First-principles data

We ran PBEsol on r2SCAN+rVV10 geometries on anatase TiO2 with 2 La for Ti and 1 O vacancy in 24 formula units (lowest arrangement found, stress-free, space group Pmm2, the ideal anatase cell's axes a ≤ b) (remark: not checked against measurements; the anatase cell is partly reconstructed; its symmetry isn't settled) and found that its average titanium Born charge along a is 6.32 e, its mean titanium dynamical effective charge along the b axis is 6.11 e, its average Born effective charge of Ti along the c axis is 5.46 e, its average lanthanum Born charge along a is 4.16 e, its mean lanthanum dynamical effective charge along the b axis is 4.23 e and its average Born effective charge of La along the c axis is 5.39 e.
We ran PBEsol on r2SCAN+rVV10 geometries on perovskite SrTiO3 with 1 Sr replaced by Ba in a supercell of 4 formula units ((111) film at -2% biaxial strain, space group Pm, pseudocubic axes a ≤ b ≤ c) (remark: not checked against measurements; for one orientation of the dopants) and found that its average titanium Born charge along a is 7.23 e, its mean titanium dynamical effective charge along the b axis is 7.22 e, its average Born effective charge of Ti along the c axis is 7.22 e, its average oxygen Born charge along a is -3.28 e, its mean oxygen dynamical effective charge along the b axis is -3.28 e and its average Born effective charge of O along the c axis is -3.28 e.